First-principles data

compound; symmetry; system; theory; result
Li3Sn; Fm-3m, no. 225; -; PET-MAD-S 1.6 (machine-learned potential); "G_Hill 16.63 GPa; isotropic Young's modulus in the Voigt–Reuss–Hill (VRH) scheme 42.03 GPa; second-order elastic constant C11 36.52 GPa; second-order elastic constant C12 26.17 GPa; second-order elastic constant C44 34.39 GPa; ν_VRH 0.264"
Cr5B3; I4/mcm, no. 140; at 12 GPa; AM05; N(E) within ~0.4 eV of EF 0.777 states/eV per atom